Simulation summary

Task: estimate the rev-vdW-DF2 result for a bilayer of BiTeI (I-Bi-Te from the bottom) on BiTeI (Te-Bi-I from the bottom) sliding from AbC AbC to AbC BcA stacking (stacking notation starts at the bottom, capitals mark anions) (remark: not checked against measurements).
Answer: lattice constant (fixed at the lone layer's) 4.354 Å

Task: estimate the HSE06 result for wurtzite GaN with Zn on 37.5% of the cation sites and W on 12.5% of the cation sites (stress-free, one quasi-random Ga24Zn18W6N48 cell) (remark: not checked against measurements).
Answer: longitudinal sound speed along c at open circuit 5.96 km/s

Task: estimate the TASK on r2SCAN geometries result for β-phase Ga2O3 (C2/m) at a doping level of 1.6×10²¹ cm⁻³ (As substituting for 4.17% of the Ga atoms) (neutral dopant in a periodic supercell, site coordinated by 6 O, undoped r2SCAN lattice parameters, C_s site symmetry, without SOC) (remark: not checked against measurements; another form is close in energy, and other methods may prefer it).
Answer: theoretical gap between the doped cell's filled and empty bands (at the sampled k-points) 2.373 eV

Q: What does HSE06 on r2SCAN geometries give for an O atom (bonded to 1 In and 3 Zn; 3.26 Å from the defect) at interstitial H (charge +1; as a hydroxyl; nearest metals Zn at 2.4 Å, Zn at 2.5 Å, Zn at 2.5 Å, Zn at 2.6 Å and Zn at 2.6 Å) in amorphous In-Zn oxide (In:Zn = 1:5) (remark: such values missed their lab check; a learned potential made the glass; includes a lasting rearrangement of the glass)?
A: The quadrupole coupling C_Q of ¹⁷O is -3.11 MHz.

Q: What does r²SCAN give for an In atom (bonded to 6 O; 3.49 Å from the defect) at interstitial H (charge -1; as a hydroxyl; nearest metals In at 2.6 Å, In at 2.6 Å, In at 2.9 Å, In at 3.2 Å and In at 3.5 Å) in amorphous In-Ga oxide (In:Ga = 3:1) (remark: not checked against measurements; a learned potential made the glass; metals trap two of the electrons, and in HSE06 such forms are almost never as stable as charge +1; without the cell's charged background, about 0.2 eV higher per unit of positive charge; with the core hole its sign may differ)?
A: The initial-state In 1s binding-energy shift (relative to its element's mean in the defect-free film) is 0.38 eV and the initial-state In 1s binding-energy shift (relative to the same atom without the defect) is -0.12 eV.

Q: What does LAK on r2SCAN geometries give for a Ga atom (bonded to 4 O; 3.57 Å from the defect) at an O vacancy holding one H (charge -1; as H on metal; the missing O was bonded to 2 Ga and 1 Zn; nearest metals Ga at 1.4 Å, Ga at 1.6 Å, Zn at 1.7 Å, Zn at 3.2 Å and Zn at 3.3 Å) in amorphous Ga-Zn mixed oxide with a molar Ga-to-Zn ratio of 1:5 (remark: such values missed their lab check; a learned potential made the glass; it may ionize in a larger cell; metals trap two of the electrons, and in HSE06 such forms are almost never as stable as charge +1)?
A: The quadrupole coupling C_Q of ⁷¹Ga is 27.0 MHz.

Q: What does optB88-vdW on rev-vdW-DF2 geometries give for an ordered monolayer of the phosphonic acid C12H27O3P (R-PO(OH)2 → RPO3H* + ½ H2, R = dodecyl) on bare Al(111) surface (4.15 molecules/nm², 2 per cell) (remark: not checked against measurements; a thicker slab binds a little more weakly)?
A: The reaction energy per molecule (from the uncoated surface and the gas, negative if favourable) is -3.98 eV.

Q: What does r²SCAN give for Re diffusing by the vacancy mechanism in zirconium diboride [P6/mmm] (occupying the Zr lattice site, associated with a missing Zr atom) (remark: not checked against measurements; activation energies built on it missed their lab check)?
A: The migration barrier (within the (001) plane) is 5.70 eV, the upper bound on the migration barrier (in all three dimensions) is 8.39 eV and the top of the highest hop in which the guest moves (above the lowest guest-vacancy pair) is 5.70 eV.